Compound  Symmetry  Case  measured  Method  Remark  Result
TlSe-type thallium indium ditelluride  -  neutral indium on the thallium site (In_Tl), 32-atom host supercell  undoped TlInTe2 (I4/mcm): band gap 0.86 eV (indirect)  PBEsol  -  calculated energy gap between occupied and unoccupied states 0.000 eV; calculated maximum gap around the Fermi energy 0.379 eV
iron oxyfluoride (FeOF)  #31  neutral iron vacancy defect (v_Fe), 24-atom host supercell  -  PBEsol  doubtful  calculated energy gap between occupied and unoccupied states 0.000 eV
GeHf5N8  #6  substitutional carbon on the nitrogen site (C_N) (site 4 of 8), 12.5% C substitution  -  HSE06@PBE  -  calculated energy gap between occupied and unoccupied states 1.999 eV; net magnetic moment of the simulation cell (spin only) 1 μB; maximum site-projected spin moment 0.233 μB
Al2GaN3  #156  neutral lithium in an interstitial position (Li_i), 24-atom host supercell  -  PBE0  -  calculated energy gap between occupied and unoccupied states 0.000 eV
Co3Li4OF8  #8  substitutional manganese on the cobalt site (Mn_Co) (site 2 of 3), on 1 of 9 sublattice sites  -  PBEsol  -  calculated energy gap between occupied and unoccupied states 0.143 eV
RbMo3Te3  P63/m  K substituting for Rb, 1 in 4  -  HSE06  -  calculated energy gap between occupied and unoccupied states 0.000 eV
indium sulfide (In2S3)  #9  substitutional magnesium on the indium site (Mg_In) (4-fold site), 25% Mg substitution  -  HSE06@PBE  -  calculated energy gap between occupied and unoccupied states 1.288 eV; net magnetic moment of the simulation cell (spin only) 1 μB; maximum site-projected spin moment 0.297 μB
Ga3Al2Sb5  Cm  Hg substituting for Ga (site 2 of 3), 1 in 9  -  PBEsol  -  calculated energy gap between occupied and unoccupied states 0.000 eV
TeSe5  #5  substitutional antimony on the selenium site (Sb_Se) (site 3 of 3), 20% Sb substitution  -  r2SCAN+D3(BJ)  -  calculated energy gap between occupied and unoccupied states 0.000 eV
Cd2ZnTe3  P3m1  Ga substituting for Zn, 1 in 4  -  revPBE  doubtful: the moment doesn't fit the electron count, so bands are partly filled on this k-mesh  calculated energy gap between occupied and unoccupied states 0.000 eV
SbSe26  C2  -  -  PBE+D3(BJ)  -  calculated energy gap between occupied and unoccupied states 0.000 eV
W2S3Se  P3m1  neutral W vacancy (next to 6 S), 24-atom cell  -  rev-vdW-DF2  -  calculated energy gap between occupied and unoccupied states 0.000 eV